Simulation summary

1. α-Si3N4, Mg interstitial: HSE06 (remark: further charges may be stable) luminescence band width at 300 K for capture of a hole by the defect with charge +1 0.66 eV
2. (103)-oriented NiGd2O4 surface in I4/mmm, a half-occupied layer of O termination above O and Gd: r2SCAN+U surface relaxation Δz of the outer O atoms (relative to the slab center, outward positive) 0.07 Å
3. Zr3HfO8 in P1, H interstitial, in the growth environment that most promotes this defect: r2SCAN with HSE06 band edges formation energy for EF in the middle of the band gap 0.89 eV
4. (110)-oriented InNaK2Sb2 surface in Cmce, K termination above Sb and In: r2SCAN+rVV10 surface energy γ 0.5 J/m2